DFT results

We ran r²SCAN on CdCN<sub>2</sub> (cadmium carbodiimide) in No. 160 and found that its density ρ is 4.02 g/cm³, its ΔE vs. competing phases is 125 meV per atom and its cohesive energy (E<sub>coh</sub>) is 4.46 eV atom⁻¹.

When TcF<sub>3</sub> (technetium(III) fluoride) in No. 167 is calculated with r²SCAN, the density ρ is 4.94 g/cm³, the ΔE vs. competing phases is 45 meV per atom and the DOS at the Fermi level is 0.24 per eV per atom.

We ran r²SCAN on AgCuBa in No. 187 and found that its density ρ is 6.26 g/cm³, its ΔE vs. competing phases is 54 meV per atom, its cohesive energy (E<sub>coh</sub>) is 3.06 eV atom⁻¹ and its DOS at the Fermi level is 0.38 per eV per atom.

We ran r²SCAN on Re<sub>2</sub>Pa in No. 141 and found that its density ρ is 17.93 g/cm³, its ΔE vs. competing phases is 10 meV per atom, its cohesive energy (E<sub>coh</sub>) is 7.34 eV atom⁻¹ and its DOS at the Fermi level is 1.09 per eV per atom.

When Ba2CuIrN2 in P42/mnm is calculated with r²SCAN, the density ρ is 7.73 g/cm³, the cohesive energy (E<sub>coh</sub>) is 4.60 eV atom⁻¹ and the DOS at the Fermi level is 0.44 per eV per atom.

When Ga<sub>2</sub>CoLi in No. 225 is calculated with r²SCAN, the density ρ is 6.96 g/cm³, the ΔE vs. competing phases is 53 meV per atom, the cohesive energy (E<sub>coh</sub>) is 3.22 eV atom⁻¹ and the DOS at the Fermi level is 0.49 per eV per atom.

When Bi2InPSe3 in P3m1 is calculated with r²SCAN+rVV10, the density ρ is 6.77 g/cm³, the ΔE vs. competing phases is 74 meV per atom and the cohesive energy (E<sub>coh</sub>) is 3.11 eV atom⁻¹.

When GaSr<sub>2</sub>SbO<sub>6</sub> in No. 87 is calculated with r²SCAN, the density ρ is 6.30 g/cm³, the ΔE vs. competing phases is -13 meV per atom and the cohesive energy (E<sub>coh</sub>) is 5.07 eV atom⁻¹. In experiments on GaSr2SbO6 (I4/m), the density is 6.22 g/cm³ (tetragonal).

When MgNa<sub>2</sub>SiS<sub>4</sub> in No. 5 is calculated with r²SCAN+rVV10, the density ρ is 2.16 g/cm³, the ΔE vs. competing phases is 31 meV per atom and the cohesive energy (E<sub>coh</sub>) is 3.94 eV atom⁻¹.

When CsTaO<sub>5</sub>H<sub>4</sub> in No. 44 is calculated with r²SCAN, the density ρ is 5.27 g/cm³ and the cohesive energy (E<sub>coh</sub>) is 4.81 eV atom⁻¹.

We ran r²SCAN+D4 on AuSiP in No. 9 and found that its density ρ is 7.59 g/cm³.

When SnF4 in I4/mmm is calculated with r²SCAN+rVV10, the density ρ is 5.11 g/cm³, the ΔE vs. competing phases is -556 meV per atom and the cohesive energy (E<sub>coh</sub>) is 4.08 eV atom⁻¹. Experimentally, SnF4 (I4/mmm) has a density of 4.78 g/cm³ (292 K) and a cohesive energy of 3.69 eV per atom (heats of formation).

When Li<sub>2</sub>Si<sub>7</sub>O<sub>15</sub> in No. 39 is calculated with r²SCAN+rVV10, the density ρ is 2.35 g/cm³, the ΔE vs. competing phases is 24 meV per atom and the cohesive energy (E<sub>coh</sub>) is 6.28 eV atom⁻¹.

When Ga<sub>2</sub>NbZr<sub>2</sub>Sc in No. 164 is calculated with r²SCAN, the density ρ is 6.61 g/cm³, the cohesive energy (E<sub>coh</sub>) is 5.05 eV atom⁻¹ and the DOS at the Fermi level is 0.508 per eV per atom.

We ran r²SCAN+rVV10 on PbGe<sub>5</sub>Te<sub>6</sub> in No. 156 and found that its density ρ is 6.54 g/cm³, its ΔE vs. competing phases is 39 meV per atom and its cohesive energy (E<sub>coh</sub>) is 3.30 eV atom⁻¹.

We ran r²SCAN on Mn<sub>2</sub>NH in No. 123 and found that its density ρ is 6.00 g/cm³, its ΔE vs. competing phases is 20 meV per atom, its cohesive energy (E<sub>coh</sub>) is 3.76 eV atom⁻¹ and its DOS at the Fermi level is 0.32 per eV per atom.